DFT results

With PBE0-D3(BJ)//ωB97X-D3(BJ), we obtain for the gas-phase dissociative ionization e⁻ + SiH(OEt)3 → Si(OEt)3 + H⁺ + 2 e⁻ (remark: not checked against measurements) a thermochemical threshold energy at 0 K of 17.55 eV.
With PBE0-D3(BJ)//ωB97X-D3(BJ), we obtain for the gas-phase dissociative ionization e⁻ + MoCl4(NH2) → MoCl4 + NH2⁺ + 2 e⁻ (remark: not checked against measurements) a thermochemical threshold energy at 0 K of 13.20 eV.
Calculations on the gas-phase dissociative electron attachment e⁻ + InEt3 → InEt2⁻ + C2H5 with B2GP-PLYP-D3(BJ)//ωB97X-D3(BJ) (remark: not checked against measurements) yield a thermochemical threshold energy at 0 K of 1.13 eV.
Calculations on the gas-phase dissociative electron attachment e⁻ + SnH2(NMe2)2 → SnH(NMe2)2 + H⁻ with B2GP-PLYP-D3(BJ)//ωB97X-D3(BJ) (remark: not checked against measurements) yield a thermochemical threshold energy at 0 K of 2.35 eV.
With ωB97M-V//ωB97X-D3(BJ), we obtain for the gas-phase dissociative ionization e⁻ + NHiPr → (CH3)2CNH⁺ + H + 2 e⁻ (parent molecule: isopropylaminyl radical) (remark: not checked against measurements) a thermochemical threshold energy at 0 K of 9.99 eV.
Calculations on gas-phase dissociative electron capture by CF$_3$CO producing the rearrangement ion [CF$_2$CO]⁻ and a free F atom (parent molecule: trifluoroacetyl radical) with CCSD(T)//ωB97X-D3(BJ) (remark: not checked against measurements) yield a thermochemical threshold energy at 0 K of 2.59 eV.
Calculations on the gas-phase dissociative ionization e⁻ + TeMe(vinyl) → TeMe + C2H3⁺ + 2 e⁻ with B2GP-PLYP-D3(BJ)//ωB97X-D3(BJ) (remark: not checked against measurements) yield a thermochemical threshold energy at 0 K of 11.20 eV.
With B2GP-PLYP-D3(BJ)//ωB97X-D3(BJ), we obtain for the gas-phase DI process e⁻ + ReO(NH$_2$) → 2e⁻ + ReO⁺ + NH$_2$ (remark: not checked against measurements; a ground state's spin is unsure) a thermochemical threshold energy at 0 K of 13.03 eV.
With r²SCAN-D4//ωB97X-D3(BJ), we obtain for the gas-phase ion-pair formation e⁻ + BH(OMe)2 → B(OMe)2⁺ + H⁻ + e⁻ (remark: not checked against measurements) a thermochemical threshold energy at 0 K of 9.84 eV.
With ωB97M-V//ωB97X-D3(BJ), we obtain for the gas-phase dissociative electron attachment e⁻ + TeEtCl → TeCl + C2H5⁻ (remark: not checked against measurements) a thermochemical threshold energy at 0 K of 2.40 eV.
Calculations on the gas-phase dissociative electron attachment e⁻ + TaO(NH2) → TaO + NH2⁻ with ωB97M-V//ωB97X-D3(BJ) (remark: not checked against measurements; spin-contaminated) yield a thermochemical threshold energy at 0 K of 3.37 eV.
Calculations on the electron-induced cleavage of a free AsH$_2$(SiH$_3$) molecule into neutral AsH$_2$, the SiH$_3$⁺ fragment ion and 2 outgoing electrons with r²SCAN-D4//ωB97X-D3(BJ) (remark: not checked against measurements) yield a thermochemical threshold energy at 0 K of 10.96 eV.
Calculations on the gas-phase dissociative ionization e⁻ + SnH2(tBu) → SnH2 + tBu⁺ + 2 e⁻ with ωB97M-V//ωB97X-D3(BJ) (remark: not checked against measurements) yield a thermochemical threshold energy at 0 K of 7.94 eV.
Calculations on the gas-phase dissociative ionization e⁻ + Si(iBu)F3 → SiF3⁺ + iBu + 2 e⁻ with PBE0-D3(BJ)//ωB97X-D3(BJ) (remark: not checked against measurements) yield a thermochemical threshold energy at 0 K of 13.29 eV.
With ωB97M-V//ωB97X-D3(BJ), we obtain for the gas-phase DI process e⁻ + RhCl(CO)$_3$ → 2e⁻ + RhCl(CO)$_2$⁺ + CO (remark: not checked against measurements) a thermochemical threshold energy at 0 K of 10.45 eV.
With ωB97M-V//ωB97X-D3(BJ), we obtain for dissociative electron attachment to gas-phase SiF$_2$Br$_2$ yielding Br⁻ and SiF$_2$Br (remark: not checked against measurements) a thermochemical threshold energy at 0 K of 0.85 eV.